BaAg₂Al(101̄0) surface (#194), 11.9 Å slab
functional: GGA-PBEsol
vacuum work function: 3.0 eV

PdCu₄Zn₅, thin (110)-oriented layer, t ≈ 8 Å, outermost Zn atoms replaced with Cd
functional: WC
vacuum work function: 4.2 eV

CdPSe₂S, Sb_Se in a sheet, 1/12 substitution
functional: r2SCAN meta-GGA
remark: doubtful
vacuum work function: 5.6 eV

Zr₄Ag(110) surface (#87), 15.1 Å slab
functional: DFT-LDA
vacuum work function: 2.9 eV

Ta₄Nb₅(100) surface (#139), 4.9 Å slab
functional: HSE06 hybrid DFT
vacuum work function: 3.6 eV

Mn₃Pd₇(100) surface (#12), 20.3 Å slab
functional: HSE06 hybrid DFT
remark: not the ground state
vacuum work function: 4.3 eV

TaSi(001) surface (#198), 5.0 Å slab
functional: HSE06 hybrid DFT
vacuum work function: 3.9 eV

LaAlGe, (110) film, about 8 Å thick, with In for the outermost Al
functional: GGA-PBEsol
vacuum work function: 3.7 eV

TiSi (Cmcm), (010) surface, 4.7 Å film
functional: HSE06 hybrid DFT
vacuum work function: 3.6 eV

W₄Mo₃(001) surface (#12), 15.6 Å slab
functional: r2SCAN+SOC
vacuum work function: 4.1 eV

KInH(112̄0) surface (#166), 10.2 Å slab
functional: GGA-PBEsol
vacuum work function: 2.9 eV

Ti2Co3Al (Cmmm), (100) surface, 4.1 Å film
functional: r2SCAN+rVV10
remark: doubtful
vacuum work function: 4.5 eV

CaMgGa₃(100) surface (#119), 4.2 Å slab
functional: GGA-PBEsol
vacuum work function: 3.4 eV

Mg7In2 (P-31m), (11-20) surface, 11.0 Å film
functional: GGA-PBEsol
vacuum work function: 3.6 eV

ZrNbAlC(112̄0) surface (#187), 6.3 Å slab
functional: r2SCAN meta-GGA
vacuum work function: 3.1 eV

FePd₂Ni₅(100) surface (#139), 5.5 Å slab
functional: r2SCAN meta-GGA
vacuum work function: 4.8 eV

CaIrGaSn (Cmc21), (110) surface, 11.8 Å film
functional: GGA-PBEsol
vacuum work function: 4.4 eV

CoPTe(100) surface (#31), 3.6 Å slab
functional: GGA-PBEsol
vacuum work function: 4.6 eV

Sc₂SiTe(101̄0) surface (#166), 6.8 Å slab
functional: HSE06 hybrid DFT
vacuum work function: 3.1 eV

Ra2TeF2 (I4/mmm), (100) surface, 6.6 Å film
functional: GGA-PBEsol
vacuum work function: 2.7 eV

HfNi₂Si₂(100) surface (#129), 5.5 Å slab
functional: DFT-LDA
vacuum work function: 4.8 eV

TiTa₂NbC₄(100) surface (#119), 11.0 Å slab
functional: GGA-PBEsol
vacuum work function: 3.7 eV

Sr₂HgGe(110) surface (#225), 13.6 Å slab
functional: SOGGA
vacuum work function: 3.0 eV

NbNiGe(100) surface (#62), 6.2 Å slab
functional: vdW-DF3-opt1
vacuum work function: 4.9 eV

YCrO4 (I41/amd), (110) surface, 10.0 Å film
functional: GGA-PBEsol
vacuum work function: 4.8 eV

YPt₂In(100) surface (#11), 10.5 Å slab
functional: r2SCAN+SOC
vacuum work function: 3.6 eV

MgYAl(101̄0) surface (#194), 4.4 Å slab
functional: r2SCAN+SOC
vacuum work function: 3.1 eV

Li₂RuBr₆ (#162), nanosheet, N = 2 layers
functional: rVV10
vacuum work function: 6.4 eV

Ti2VN3 (P21/m), (010) surface, 4.4 Å film
functional: GGA-PBEsol
vacuum work function: 3.6 eV

TaRh3 (P63/mmc), (0001) surface, 4.4 Å film
functional: HSE06 hybrid DFT
vacuum work function: 4.8 eV

SrPdSi(001) surface (#198), 13.0 Å slab
functional: HSE06 hybrid DFT
vacuum work function: 3.2 eV

Pd₂AgSn(110) surface (#225), 6.8 Å slab
functional: r2SCAN+SOC
vacuum work function: 4.6 eV